First-principles data

Within r²SCAN+rVV10, the (010) triclinic ScSe2 surface in P-1 (Se termination above Se and Sc, from the bulk band edges) is found to have an EA of 5.0 eV.
the (110) antifluorite Mg2Ge surface in Fm-3m (half a layer of Mg2Ge termination above Mg2Ge, from the bulk band edges) was studied in DFT (r2SCAN), where its EA equals 3.4 eV.
Within r²SCAN+rVV10, the (100) orthorhombic ordered Mg0.25Cd0.75Te surface in Amm2 (Cd2Te2 termination above MgCdTe2, from the bulk band edges) is found to have an EA of 4.2 eV.
the (101) orthorhombic SrBaSi surface in Pnma (Ba termination above Si, from the bulk band edges) was studied in hybrid DFT (HSE06), where its EA equals 2.0 eV.
Within hybrid DFT (HSE06), the (010) monoclinic GdBa2Cl7 surface in P21/c (Ba termination above Cl and Cl, from the bulk band edges) is found to have an EA of 1.1 eV.
Within hybrid DFT (HSE06), the (110) surface of RhTaO4 in I41md (ending in 2 O over RhTa, from the bulk band edges) is found to have an EA of 5.0 eV.
Within hybrid DFT (HSE06), the (001) orthorhombic CuErSrS3 surface in Cmcm (half a layer of SrCuS termination above S, from the bulk band edges) (remark: 4f levels left out) is found to have an EA of 3.1 eV.
Within DFT (r2SCAN), the (001) monoclinic ZnGeAsP surface in Cc (half a layer of AsP termination above ZnGe, from the bulk band edges) is found to have an EA of 4.1 eV.
Within DFT (r2SCAN), the (011) orthorhombic La2LiHO3 surface in Immm (O termination above La, from the bulk band edges) is found to have an EA of 2.0 eV.
the (101) tetragonal Na3PS4 surface in P-421c (half a layer of Na termination above Na, from the bulk band edges) was studied in hybrid DFT (HSE06), where its EA equals 1.5 eV.
Within hybrid DFT (HSE06), the (100) monoclinic C6H15NO8 surface in P21 (H (out of HO) termination above H, O (out of HO) and H, from the bulk band edges) is found to have an EA of 1.1 eV.
Within hybrid DFT (HSE06), the (110) monoclinic MgP2O6 surface in C2/c (O termination above P, from the bulk band edges) is found to have an EA of 3.6 eV.
the (130) orthorhombic AlInBa2Se5 surface in Cmc21 (2 Se termination above 2 Se, from the bulk band edges) was studied in hybrid DFT (HSE06), where its EA equals 3.9 eV.
the (20-1) monoclinic SrBa2TeO6 surface in C2/m (half a layer of Sr termination above BaO2, from the bulk band edges) was studied in DFT (r2SCAN), where its EA equals -1.0 eV.
the (001) tetragonal ZrPbO3 surface in I4/mcm (ZrO2 termination above PbO, from the bulk band edges) was studied in hybrid DFT (HSE06), where its EA equals 2.2 eV.
Within r²SCAN+rVV10, the (011) surface of BaLaAgTe2S in Cmcm (ending in Ag over Te, from the bulk band edges) is found to have an EA of 4.0 eV.
the (100) tetragonal ordered AlSb0.5As0.5 surface in P-4m2 (AlSb termination above AlAs, from the bulk band edges) was studied in r²SCAN+rVV10, where its EA equals 4.2 eV.
the (20-1) monoclinic Mo2FeS4 surface in C2/c (half a layer of S termination above Mo, Mo, half a layer of S, half a layer of S, 2 S and 2 S, from the bulk band edges) was studied in hybrid DFT (HSE06), where its EA equals 4.2 eV.
the (201) orthorhombic CaGe2O5 surface in Pbam (O termination above CaGe2O2, from the bulk band edges) was studied in DFT (r2SCAN), where its EA equals 3.8 eV.
the (101) triclinic AlBi2Se2BrCl4 surface in P-1 (half a layer of Br termination above Cl, from the bulk band edges) was studied in r²SCAN+rVV10, where its EA equals 5.2 eV.
the (111) cubic Y3RbF10 surface in Fm-3m (3 F termination above 3 F and RbY3, from the bulk band edges) was studied in hybrid DFT (HSE06), where its EA equals 0.6 eV.
the (100) tetragonal CuSrTeF surface in P4/nmm (CuSrTeF termination above CuSrTeF, from the bulk band edges) was studied in hybrid DFT (HSE06), where its EA equals 1.4 eV.
The (102) surface of defect chalcopyrite ZnGa2Se4 in I-4 (ending in Se over ZnGa2Se3, from the bulk band edges) was studied in hybrid DFT (HSE06), where its EA equals 4.1 eV.
Within DFT (r2SCAN), the (010) monoclinic Ti2PbO6 surface in C2/m (Ti2PbO6 termination above Ti2PbO6, from the bulk band edges) is found to have an EA of 5.9 eV.